GaNiMgO4 (Imma, #74), -0.5% biaxial strain parallel to (100) by r²SCAN → net spin moment 0.14 Bohr magnetons per atom